First-principles data

otherwise clean Si(001)-2×1, reaction C(CH3)3* → H* + CH2C(CH3)2(g) (β-hydride elimination; the group's β H atom goes to a surface Si atom that is two bonds from its site) at the two atoms of one dimer (Si-C(CH3)3 and Si-H), 2.36 nm² cell by r2SCAN+rVV10 (remark: a state with two lone dangling bonds may have a lower, spin-polarized form) -> ZPE contribution to the reaction energy, taken to the separated products -0.10 eV
gaseous ZnCl2(CO), name: carbonyldichlorozinc by binary-encounter-Bethe (BEB) theory on Hartree-Fock orbitals with an ωB97M-V threshold (remark: not checked against measurements) -> electron-impact TICS at 100 eV 11.1 Å², electron-impact TICS at 200 eV 9.13 Å², electron-impact TICS at 500 eV 5.68 Å², electron-impact TICS at 1000 eV 3.56 Å²
sapphire (aluminum(III) oxide), Sn substituting for Al (SnAl), charge 0, spin 1/2, about C3 symmetry, nucleus: O with 3 Al at 1.82 to 1.93 Å and 1 Sn at 2.07 Å, 2.07 Å from the atom with the most spin, mean of 3 alike by PBEsol on HSE06 geometries (remark: this charge is never the stable one) -> isotropic hyperfine parameter a for ¹⁷O -123 MHz, b(¹⁷O) in A∥ = a + 2b -20.6 MHz, quadrupolar coupling constant χ of oxygen-17 1.91 MHz, integrated spin magnetization in the atom's Voronoi volume 0.132 electrons
hexagonal molybdenum monophosphide in P-6m2, hexagonal, free-standing (10-10) slab, 0.84 nm thick,, [0001] transport at 300 K, asymmetrically terminated film of 6 atomic planes, P-terminated top side decorated with ordered Cl adatoms at an areal density of 9.7 nm⁻² by PBEsol on rescaled r2SCAN geometries (remark: not checked against measurements; the adsorbed atoms are so close that they probably repel and overlap) -> ballistic electrical conductance per unit transverse length 8.07 G₀/nm, ballistic Landauer conductance per cross-sectional area G/A 0.749 ×10¹⁵ S/m², Sharvin conductance per unit area relative to the bulk value 0.988, conductivity ratio σ/σ_bulk assuming equal, constant relaxation times 0.537, ballistic conductance ratio G/G_clean (same crystallographic direction) 0.931
beta-gallium sesquioxide in C2/m, monoclinic, interstitial Cu (Cuᵢ), net charge +1 per defect, number density 1 x 10^20/cm^3, scattering by free charge carriers excluded by PBEsol (partly with r2SCAN force constants) + T-matrix and Boltzmann transport (remark: the same calculation in r2SCAN missed its lab check on dopants that give free carriers; the defect's scattering is probably a little low; the longest shear waves are probably too slow) -> average phonon-defect scattering rate at 1 THz 0.48 ns⁻¹
chromium-doped ZrO₂ in the polar Pca2_1 phase, Cr on 6.25% of cation sites with compensating V_O on 1.56% of O sites, zero stress, single Zr₃₀Cr₂O₆₃ SQS, lowest-energy unconstrained switching path found, 32 f.u. reversed by r2SCAN+rVV10 (remark: the saddle is unconfirmed) -> transition-state cell volume normalised by the number of cation sites 33.77 Å^3, computed energy gap (at the transition state) 1.77 eV
organosilica glass (SiCOH) with equimolar CH3 and Si (model composition Si₂₂C₂₂O₃₃H₆₆), one H2 molecule, TS structure, migration bottleneck in one model cell, d(center–nearest atom) = 1.74 Å in the pristine glass, shortest contact r(H···H) = 2.20 Å by r2SCAN+rVV10 (remark: the glass is a bond-switching model) -> guest harm. vib. freq. (highest, glass fixed) 4400 1/cm, 2nd highest harmonic eigenfrequency of the guest with the glass immobilised 400 1/cm, harmonic wavenumber ν̃ of the 3rd highest guest mode in a rigid glass matrix 190 1/cm, ω_harm of the guest (4th highest mode, fixed host) 160 1/cm, ω_harm of the guest (5th highest mode, fixed host) 140 1/cm
interstitial F at the coincidence interface of C54 TiSi2(001) with two sheets of graphene, one solute atom per 0.59 nm², matched at 1:4 surface cells, rotated by 0.1°, graphene strained by -2.8% and -3.4%, with a the shortest axis and c the longest by r2SCAN+rVV10 (remark: the same calculation in r2SCAN missed its lab check; an idealized interface, with no sites tried inside the graphene) -> solute-induced change in the work of separation per solute atom in the Rice-Wang model, solute on the TiSi₂ side after fracture (negative = embrittling) -0.85 eV, ΔW_sep (solute on the TiSi₂ fracture surface) -0.23 J/m²
fourth intermediate in the aqueous cleavage of the Si-N bond of Si(NH2)3-NHBH2 (a cluster model of SiBN) by HF with H3O⁺, 3 further explicit waters, etchant at 1 mol/L, its parts already together, associative path; at this point: adduct by B3LYP-D4/C-PCM -> interatomic distance r(Si-N) for the bond to the departing group 1.815 Å
amorphous mixed oxide of indium, gallium and zinc in the atomic proportions 4:2:3, Zn atom (bonded to 4 O; to 5 O without the defect; 2.33 Å from the defect) at an O vacancy holding one H (charge -1; as H on metal; the missing O was bonded to 1 In, 1 Ga and 2 Zn; nearest metals Zn at 1.6 Å, In at 2.0 Å, In at 2.2 Å, Zn at 2.3 Å and Ga at 3.0 Å) by DFT-r2SCAN (remark: not checked against measurements; a learned potential made the glass; it may ionize in a larger cell; metals trap two of the electrons, and in HSE06 such forms are almost never as stable as charge +1; without the cell's charged background, about 0.2 eV higher per unit of positive charge; with the core hole its sign may differ) -> initial-state chemical shift of the Zn 1s binding energy from its mean in the defect-free film 0.49 eV, ΔEB(Zn 1s, initial state) with respect to the same site in the defect-free cell 0.40 eV
free-standing (101) slab of polar orthorhombic (Pca21) Hf₀.₅Zr₀.₅O₂ with 8 cation layers, c as the polar axis, Hf layers alternating with Zr layers, each surface carrying 5 adsorbed H₂O per 37 Å² by one-shot HSE06 on r2SCAN+rVV10 orbitals and geometries (remark: not checked against measurements; some molecules are loosely bound and turn easily; sensitive to the arrangement of H; the k-mesh can miss a band edge) -> EA (bulk band edge, positive polar face) -0.35 eV, Eea relative to the bulk conduction-band edge (negatively polarised face) 3.37 eV
the reaction CH3OH* → CH3O* + H* on Al/Ni-terminated NiAl(110) by harmonic transition-state theory on optB88-vdW//rev-vdW-DF2 (remark: the same calculation in rev-vdW-DF2 missed its lab check on barriers) -> log10 k_fwd (s⁻¹) at 200 °C 8.6, log10 k_fwd (s⁻¹) at 300 °C 9.3, log10 k_fwd (s⁻¹) at 400 °C 9.8, log10(k_rev/s⁻¹) at 300 °C, per site at unit coverages 3.9, log₁₀ of the surface reaction probability per collision from the gas phase at 300 °C -0.6
a-InGaZnO₄ at a low density of 4.75 g/cm³, O atom (bonded to 2 In and 1 Ga; 3.57 Å from the defect) at interstitial H (charge -1; as H on metal; nearest metals In at 1.7 Å, Ga at 2.8 Å, Ga at 3.5 Å and Zn at 3.7 Å) by DFT-r2SCAN (remark: not checked against measurements; a learned potential made the glass; usually not the lowest form at this charge; without the cell's charged background, about 0.2 eV higher per unit of positive charge; with the core hole its sign may differ) -> initial-state chemical shift of the O 1s binding energy from its mean in the defect-free film -0.17 eV, ΔEB(O 1s, initial state) with respect to the same site in the defect-free cell -0.26 eV
atomic O adsorbed on Mo(110) precovered with 2.9 (CH3)3CN per nm², 1.75 nm² cell by optB88-vdW//rev-vdW-DF2 (remark: the same calculation in rev-vdW-DF2 missed its lab check on clean surfaces; the clean surface's cell may differ in width) -> adsorption energy relative to that on the clean surface (positive = destabilized) -0.11 eV
dried amorphous SiO₂ surface with strained, exposed Si and a free OH density of 1.4 nm⁻², C atom (in C8H11O2Si; bonded to 3 H and O; one of 2 alike) of reacted SiPh(OMe)3 (split into C8H11O2Si (on O) and CH3O (on Si)), areal coverage of 0.69 per square nanometer by r2SCAN ΔSCF on r2SCAN+rVV10 geometries (remark: not checked against measurements; one small patch, and a learned potential made the glass; the surface is metastable, as it has a lower form; other products may be lower) -> core-level C 1s binding-energy shift (relative to C bonded to 3 H and O in gaseous SiPh(OMe)3) -0.86 eV, initial-state part of the C 1s shift (relative to C bonded to 3 H and O in gaseous SiPh(OMe)3) -0.31 eV, final-state (screening) part of the C 1s shift (relative to C bonded to 3 H and O in gaseous SiPh(OMe)3) -0.55 eV
pristine W(110), reaction HfCp(NMe2)3 → Hf(C5H5)(NMe2)2* + NMe2* (HfCp(NMe2)3 = (cyclopentadienyl)tris(dimethylamido)hafnium) at a full inhibitor layer of acetic acid (bound by AcOH → C2H3O2* + ½ H2; 7.4 per nm²), 1.48 nm² surface unit cell by r2SCAN+rVV10 (remark: not checked against measurements; from a constrained structure, not a true saddle; the inhibitors move aside, over an unknown barrier) -> transition-state level, with the zero of energy at the separated reactants 7.05 eV, activation energy Ea referenced to the adsorbed state 7.66 eV, ΔETS = ETS(with inhibitor) − ETS(without inhibitor), best site on each surface 10.02 eV
aqueous half-reaction [Ru(NH3)2(H2O)4]³⁺ + e⁻ ⇌ [Ru(NH3)2(H2O)4]²⁺ by ωB97M-V/C-PCM//B3LYP-D4 with no outer waters and a literature proton hydration energy (remark: the same calculation in ωB97M-V/SMD missed its lab check) -> standard reduction potential on the SHE scale 1.29 V
baddeleyite-type hafnium(IV) oxide, pair made of S substituting for O and N substituting for O (SO–NO), charge -1, on the O site with 3 Hf at 2.04 to 2.14 Å and the O site with 4 Hf at 2.14 to 2.25 Å, atom: S with 5 Hf at 2.37 to 3.18 Å and 8 O at 2.67 to 3.01 Å, part of the defect by DFT-r2SCAN -> ground-state partial charge on sulfur from Bader analysis -1.12 e
the reaction Sc(Me-amd)Cp2(g) + 3 Al(C2H5)3(g) → Al3Sc(s) + 12/5 CpH(g) + 9 C2H4(g) + 2 HCN(g) + 29/5 H2(g), Me-amd: N,N'-dimethylacetamidinate by ωB97M(2) with measured sublimation enthalpies and rev-vdW-DF2's formation energy of the solid (remark: the same calculation in ωB97M-V missed its lab check) -> ΔH_rxn(298 K) 13.28 eV
amorphous In-Ga-Zn oxide (In:Ga:Zn = 1:3:6), O atom (neighbours Ga at 1.83 Å (which has 4 O), Zn at 1.94 Å (4 O), In at 2.18 Å (5 O)), defect-free, quenched sample 3, 1 eV broadening, energy scale calibrated to ZnO's measured peak by r2SCAN with a full core hole (remark: such values missed their lab check; a learned potential made the glass) -> O K-edge onset energy (σ = 0.25 Mb) 532.10 eV, O K-edge absorption centroid position in the 528–548 eV window 538.18 eV, energy position of peak 1 of 3 in the O K-edge X-ray absorption near-edge structure 534.9 eV, photon energy of O K-edge absorption peak 2 of 3 537.5 eV, energy of the 3rd of 3 peaks in the O K-edge XAS spectrum 544.0 eV
near-interface oxygen vacancy in the a-HfO₂/a-InGa₃Zn₂O₈ stack with 2 La substituted for 2 Hf next to the vacancy, within non-crystalline HfO₂, 0.2 Å from interface no. 1 by DFT-r2SCAN (remark: one site in one model; shallow levels aren't counted; includes a wider rearrangement of the stack) -> thermodynamically stable charge state for all Fermi levels in the gap of amorphous InGa₃Zn₂O₈ 0.00 e
ZnO (bulk) in P63mc, etch reaction ZnO(s) + 2 iPrOH(g) → Zn(OiPr)2(g) + H2O(g) by RPBE//r2SCAN+rVV10 (remark: only r2SCAN+rVV10 has a lab check's verdict) -> overall ΔE per removed atom 1.20 eV
single Mg atom on freestanding 1H-MoSe₂ monolayer with an Se divacancy formed by removing the top and bottom Se atoms of one column by rev-vdW-DF2 on r2SCAN+rVV10 geometries (remark: not checked against measurements) -> activation energy for penetration of the sheet from the site where it lands 2.22 eV
CH₃CH₂I* dissociation to C₂H₅* + I* at the (111) surface of iridium by r2SCAN+rVV10//rev-vdW-DF2 (remark: the same calculation in rev-vdW-DF2 missed its lab check; further bonds break past the saddle) -> intrinsic activation energy of the surface step, from the adsorbed reactant 0.22 eV, saddle-point energy with respect to the gaseous reactant -1.19 eV
interface between two Si-terminated fluorite CoSi₂(111) slabs with 8.2 interfacial B atoms per nm², layers listed bottom-up, with close-packed rows aligned and the two leads in twin orientation by DFT-r2SCAN (remark: an idealized interface) -> mean Bader charge of the interlayer's B atoms -0.13 e, minimum B-Si distance 2.48 Å, minimum B-Co distance 1.91 Å
Si-terminated IrSi(011) surface with adsorbed O atoms (lattice axes b < a < c), 1.57 nm² surface supercell by RPBE//rev-vdW-DF2 (remark: not checked against measurements; lies above a mixture of thinner and denser layers in rev-vdW-DF2) -> E_f per adsorbate at 2.5 nm⁻² (average, referenced to O₂(g)) -1.87 eV
surface reaction CH₃N(CH)NH₂_ads → CH₃NCH_ads + NH₂_ads over Rh(111) by RPBE//rev-vdW-DF2 -> intrinsic activation energy of the surface step, from the adsorbed reactant 0.21 eV
aqueous cleavage of the Si-O bond of SiH3-OSiH3 (a cluster model of hydrogen silsesquioxane) by water (helped by H3PO4), with 3 extra water molecules treated explicitly, 1 mol L⁻¹ etchant, direct pathway involving no adduct by r2SCAN-D4/SMD//B3LYP-D4 (remark: this method missed its lab check) -> overall free-energy barrier ΔG‡ (25 °C, largest climb from the reactants or any earlier minimum) 69.9 kJ mol⁻¹, lg(k/s⁻¹) per bond from Eyring theory at 25 °C and c(etchant) = 1 mol/L 0.6
TiN in Fm-3m, Si migration by the vacancy mechanism, on N's site, paired with a vacancy of N, rich limits set by the pure elements or spontaneous vacancies, ignoring other compounds by DFT-r2SCAN (remark: this method missed its lab check; diffusion in real samples may be far faster) -> Q with thermal equilibrium vacancies (Ti-rich limit) 2.71 eV, Q with thermal equilibrium vacancies (N-rich limit) 4.93 eV
substitutional Mo (on Si) at the (011) twin interface in Strukturbericht C54 TiSi₂, solute density 3.53 per nm², axis labels chosen so that a < b < c by r2SCAN + Landauer transport (remark: this method missed its lab check on pure metals' clean boundaries; may not be converged) -> solute-induced increase in specific grain boundary resistance 0.85 fΩ m², specific resistance 1.68 fΩ m², mean electron reflectance 50.6 %, Landauer conductance per unit cross-sectional area 0.3019 ×10¹⁵ S/m²
EtCOOH adsorbed on bare monoclinic WO3(001), adsorbed without dissociation, 0.92/nm² by HSE06-D3//r2SCAN+rVV10 -> E_slab+ads − E_slab − E_ads,free -1.30 eV
amorphous ternary oxide containing gallium and zinc in a mole ratio of 1 to 5, Zn atom (neighbours O at 1.84, 1.85 and 1.93 Å; nearest metal Zn at 2.78 Å; 4.46 Å from the defect) at an O vacancy (charge +1; the missing O was bonded to 5 Zn; nearest metals Zn at 2.2 Å, Zn at 2.2 Å, Zn at 2.3 Å, Zn at 2.4 Å and Zn at 2.7 Å) by LAK on r2SCAN geometries (remark: a learned potential made the glass; it may ionize in a larger cell; this form is never the stable one in HSE06) -> s-orbital spin population in the atom's PAW sphere 0.003 electrons, l = 1 projected spin population in the atom's PAW augmentation sphere 0.003 electrons, d-orbital spin population in the atom's PAW sphere 0.002 electrons